With LDA, we obtain for Ga substituting for Ge (site 2 of 4) in SnGe5 [C2221] (1 in 20) a DOS within ~0.4 eV of E_F of 0.147 states/eV per atom.

With PBEsol, we obtain for Ru_Sn in rhombohedral SnSb2Te4 [R-3m] (1 in 4) a calculated energy gap between occupied and unoccupied states of 0.170 eV.

Calculations on hexagonal Zr2VC [P6_3/mmc] with PBEsol yield a ΔH_f of -0.20 eV/atom.

Calculations on monoclinic BiAs3Se6(100) [P2_1/m] (21.9 Å film) with PBEsol yield an ionisation energy of 5.21 eV.

Calculations on monoclinic Pb2O3(001) [P2_1/c] (7.2 Å film) with r2SCAN yield a calculated bandgap energy of 1.27 eV.

With r2SCAN, we obtain for Ir_Ga^0 in trigonal Sc3Ir2Ga3 [P31m] (24-atom cell) a DOS within ~0.4 eV of E_F of 0.577 states/eV per atom.

With HSE06, we obtain for V_In^0 (site 2 of 2) in monoclinic InAl2Sb3 [Pm] (24-atom cell, from the pure elements) (remark: doubtful: it includes the strain energy of another functional's geometry) an E_form of 3.20 eV.

With HSE12s, we obtain for V_Al^0 (13-fold site) in tetragonal YMn2Al5 [I4/mmm] (32-atom cell) a DOS within ~0.4 eV of E_F of 0.326 states/eV per atom, a spin polarisation of the electronic states near the Fermi level of -28.25 %, a net spin magnetic moment per cell of 30.82 μ_B and a maximum atom-resolved spin moment of 4.236 μ_B.